formula & system & method & remark & result \\
\hline
bare W(110) & reaction HfCp2Me2 → Hf(C5H5)2Me* + Me* (HfCp2Me2 = bis(cyclopentadienyl)dimethylhafnium) at a full inhibitor layer of butanethiol (bound by BuSH → C4H9S* + ½ H2; 6.1 per nm²), less one molecule per cell,, 1.48 nm² cell & r²SCAN+rVV10 & not checked against measurements; from a constrained structure, not a true saddle; the reference layer relaxed to a lower form & apparent barrier (transition state vs. separated reactants) 3.98 eV; activation barrier from the adsorbed state 4.55 eV \\
bare Mo(110) surface & reaction MoF6 → MoF4* + F* + F* at a full inhibitor layer of butanal (bound by butanal → C4H7O* + ½ H2; 5.9 per nm²), 1.54 nm² supercell & optB88-vdW//r²SCAN+rVV10 & not checked against measurements; the inhibitors move aside, over an unknown barrier; the top may be a constrained point on the way into the layer & apparent barrier (transition state vs. separated reactants) 0.36 eV \\
hydroxylated monoclinic ZrO2(-111), with 4.5 bridging OH per nm² & reaction MoCl5 → MoCl4* + Cl* at a full inhibitor layer of acetylacetone (enol) (bound by Hacac + OH* → C5H7O2* + H2O; 3.0 per nm²), 1.33 nm² cell & rev-vdW-DF2//r²SCAN+rVV10 & not checked against measurements; the inhibitors move aside, over an unknown barrier; the top may be a constrained point on the way into the layer & apparent barrier (transition state vs. separated reactants) 1.21 eV; change in transition-state energy due to the inhibitor (inhibited − uninhibited, most favorable site on each) 3.69 eV \\
bare Cu(111) & reaction Ru(EtCp)(NC4H4) → C11H12NRu* + H* (by C-H scission; Ru(EtCp)(NC4H4) = (ethylcyclopentadienyl)(pyrrolyl)ruthenium) at a full inhibitor layer of butanethiol (bound by BuSH → C4H9S* + ½ H2; 6.1 per nm²), 1.48 nm² cell & rev-vdW-DF2//r²SCAN+rVV10 & not checked against measurements; a surface atom is drawn up, over an unknown barrier; from a constrained structure, not a true saddle & apparent barrier (transition state vs. separated reactants) 4.35 eV; activation barrier from the adsorbed state 4.72 eV; change in transition-state energy due to the inhibitor (inhibited − uninhibited, most favorable site on each) 3.83 eV \\
2×1 reconstruction of Si(100) with one NH$_{2}$ and one H coadsorbed on each dimer and NH$_{2}$ at the same end of every dimer in a row & reaction Si-H* + RuO4 → Si-(RuO4·H)*, 1.18 nm² supercell & HSE06-D3(BJ)//r²SCAN+rVV10 & r2SCAN+rVV10 missed its lab check on barriers; a lower path may exist; its electronic state is in doubt & apparent barrier (transition state vs. separated reactants) -0.49 eV \\
bare (100) face of TiN & reaction CCTBA → Co2(CO)5(C6H10)* + CO* (CCTBA = dicobalt hexacarbonyl tert-butylacetylene) at a full inhibitor layer of butanethiol (bound by BuSH → C4H9S* + ½ H2; 5.6 per nm²), less one molecule per cell,, 1.78 nm² supercell & optB88-vdW//r²SCAN+rVV10 & not checked against measurements; from a constrained structure, not a true saddle; the reference layer relaxed to a lower form & apparent barrier (transition state vs. separated reactants) 4.10 eV; change in transition-state energy due to the inhibitor (inhibited − uninhibited, most favorable site on each) 5.86 eV \\
a-SiO$_{2}$ (4.1 OH/nm²) & reaction O-H* + CoCp(CO)2 → O-Co(CO)2* + CpH (CoCp(CO)2 = dicarbonyl(cyclopentadienyl)cobalt) at a full inhibitor layer of acetic acid (bound by AcOH + OH* → C2H3O2* + H2O; 3.4 per nm²), less one molecule per cell,, 1.45 nm² supercell & r²SCAN+rVV10 & not checked against measurements; one patch of a glass that a learned potential made; the slab has a lower form & apparent barrier (transition state vs. separated reactants) 1.49 eV; activation barrier from the adsorbed state 2.18 eV; change in transition-state energy due to the inhibitor (inhibited − uninhibited, most favorable site on each) 0.38 eV; energy change of reaction from isolated reactants to adsorbed products 0.63 eV; overall reaction energy, separated reactants to separated products 1.36 eV \\
a-WO$_{3}$ surface (4.1 OH nm⁻²) representing the native oxide of tungsten & reaction [C4H9O3P]H* + HfCl4 → [C4H9O3P]HfCl3* + HCl at a full inhibitor layer of butylphosphonic acid (bound by BuPO3H2 + OH* → PC4H10O3* + H2O; 1.4 per nm²), less one molecule per cell,, 1.46 nm² supercell & r²SCAN+rVV10 & not checked against measurements; one patch of a glass that a learned potential made & apparent barrier (transition state vs. separated reactants) -0.82 eV; activation barrier from the adsorbed state 0.34 eV; energy change of reaction from isolated reactants to adsorbed products -0.98 eV; overall reaction energy, separated reactants to separated products -0.60 eV \\
amorphous HfO2 with 6.7 OH per nm² & reaction O-H* + GaMe3 → O-GaMe2* + CH4 (GaMe3 = trimethylgallium) at a full inhibitor layer of aniline (bound by aniline + OH* → C6H6N* + H2O; 4.2 per nm²), less one molecule per cell,, 1.19 nm² cell & rev-vdW-DF2//r²SCAN+rVV10 & not checked against measurements; one patch of a glass that a learned potential made & apparent barrier (transition state vs. separated reactants) 0.03 eV; activation barrier from the adsorbed state 0.60 eV; change in transition-state energy due to the inhibitor (inhibited − uninhibited, most favorable site on each) 0.47 eV; energy change of reaction from isolated reactants to adsorbed products -1.78 eV; overall reaction energy, separated reactants to separated products -1.63 eV \\
amorphous MoO3 with 4.1 OH per nm² (a model of molybdenum's native oxide) & reaction RuCp2 → Ru(C5H5)* + C5H5* (RuCp2 = bis(cyclopentadienyl)ruthenium), 1.46 nm² cell & rev-vdW-DF2//r²SCAN+rVV10 & r2SCAN+rVV10 missed its lab check on barriers; a higher saddle may lie on the way; a lower path may exist; one patch of a glass that a learned potential made; the path was followed in a higher electronic state; the saddle covers only part of the step & apparent barrier (transition state vs. separated reactants) 1.93 eV \\
bare Ru(0001) surface & reaction Hf(NMe2)4 → C8H23HfN4* + H* (by C-H scission; Hf(NMe2)4 = tetrakis(dimethylamido)hafnium) at a full inhibitor layer of (dimethylamino)dimethyl(octyl)silane (bound by SiMe2(nOct)(NMe2) → SiC12H28N* + ½ H2; 1.9 per nm²), less one molecule per cell,, 1.57 nm² supercell & r²SCAN+rVV10 & not checked against measurements; an unconfirmed saddle; the inhibitors move aside, over an unknown barrier; the reference layer relaxed to a lower form & apparent barrier (transition state vs. separated reactants) -0.52 eV; activation barrier from the adsorbed state 0.71 eV; change in transition-state energy due to the inhibitor (inhibited − uninhibited, most favorable site on each) 3.05 eV \\
a-Al$_{2}$O$_{3}$ (7.2 OH/nm²) & reaction O-H* + WOCl4 → O-WOCl3* + HCl at a full inhibitor layer of aniline (bound by aniline + OH* → C6H6N* + H2O; 4.5 per nm²), less one molecule per cell,, 1.11 nm² supercell & optB88-vdW//r²SCAN+rVV10 & not checked against measurements; from a constrained structure, not a true saddle; one patch of a glass that a learned potential made; the slab has a lower form; the true top may be higher & apparent barrier (transition state vs. separated reactants) 1.19 eV; activation barrier from the adsorbed state 2.10 eV; change in transition-state energy due to the inhibitor (inhibited − uninhibited, most favorable site on each) 2.49 eV \\
OH-terminated disordered RuO$_{2}$ layer on Ru(0001) at 3.8 OH/nm², modelling native ruthenium oxide & reaction O-H* + Ru(EtCp)2 → O-Ru(EtCp)* + EtCpH (Ru(EtCp)2 = bis(ethylcyclopentadienyl)ruthenium) at a full inhibitor layer of pyridine (bound by pyridine → pyridine*; 1.9 per nm²), 1.57 nm² supercell & rev-vdW-DF2//r²SCAN+rVV10 & not checked against measurements; an unconfirmed saddle; its electronic state is in doubt; one patch of a glass that a learned potential made; the reference layer relaxed to a lower form & apparent barrier (transition state vs. separated reactants) 0.90 eV; activation barrier from the adsorbed state 1.84 eV; change in transition-state energy due to the inhibitor (inhibited − uninhibited, most favorable site on each) 0.44 eV \\
bare C54-TiSi2(001) & reaction Hf(NMe2)4 → C8H23HfN4* + H* (by C-H scission; Hf(NMe2)4 = tetrakis(dimethylamido)hafnium) at a full inhibitor layer of ethanol (bound by EtOH → C2H5O* + H*; 5.1 per nm²), less one molecule per cell,, 1.57 nm² cell & rev-vdW-DF2//r²SCAN+rVV10 & not checked against measurements; a lower path may exist; the inhibitors move aside, over an unknown barrier; the slab has a lower form & apparent barrier (transition state vs. separated reactants) 1.06 eV; activation barrier from the adsorbed state 1.78 eV; change in transition-state energy due to the inhibitor (inhibited − uninhibited, most favorable site on each) 3.31 eV \\
bare cubic TaN(100), distorted & reaction [C6H6N]* + Ta(NMe2)5 → NMe2* + [C6H6N]Ta(NMe2)4* (Ta(NMe2)5 = pentakis(dimethylamido)tantalum) at a full inhibitor layer of aniline (bound by aniline → C6H6N* + ½ H2; 3.9 per nm²), less one molecule per cell,, 1.54 nm² cell & optB88-vdW//r²SCAN+rVV10 & not checked against measurements; from a constrained structure, not a true saddle; its electronic state is in doubt; the ideal slab's distortion is peculiar to this cell & apparent barrier (transition state vs. separated reactants) 4.96 eV; activation barrier from the adsorbed state 6.25 eV \\
hydroxylated rutile SnO2(110), with 4.7 terminal OH and 4.7 bridging OH per nm² & reaction O-H* + MoF6 → O-MoF5* + HF, 1.29 nm² cell & ωB97M-V//r²SCAN+rVV10 & r2SCAN+rVV10 missed its lab check on barriers; a lower path may exist; a proton moves first, over the path's highest saddle; other bonds change too; sensitive to the slab's thickness & transition-state energy (relative to the separated reactants, after a proton's move) -0.96 eV \\